Simulation summary

* Pt₃Ni₅ [I-4m2]: PET-OMat-S (machine-learned potential) (remark: without LO-TO splitting) ω_max(Γ) 246 cm^-1
* disodium hexafluoroiridate (Na₂IrF₆) [P-31m]: MACE-MPA-0 (machine-learned potential) atomic volume 14.2 Å³/atom
* NaEuAg₂Cu₂Ge₄ [C222]: SevenNet-0 (machine-learned potential) arithmetic mean of the Voigt and Reuss shear moduli 16.98 GPa, E_VRH 46.83 GPa, Poisson's ratio from the Hill-averaged bulk and shear moduli 0.379, longitudinal sound speed in the polycrystalline material 3.574 km/s, aggregate shear-wave velocity VS 1.575 km/s, Debye temperature derived from elastic moduli 196.3 K
* InAu₂Bi [P-1]: r²SCAN calculated density 12.38 g/cm3, average nearest-neighbour interatomic distance 2.829 angstrom